DFT results

According to r2SCAN meta-GGA, PaNiAg4 [P21/m] has a net spin moment of 0.00 μB/atom. According to r2SCAN meta-GGA, monoclinic Ba2S5Y2 [P2/m] has a net spin moment of 0.00 μB/atom. According to r2SCAN meta-GGA, rhombohedral Ga6Se [R-3m] has a net spin moment of 0.00 μB/atom. According to r2SCAN meta-GGA, hexagonal CsAu (caesium auride) [P6_3/mmc] has a net spin moment of 0.00 μB/atom.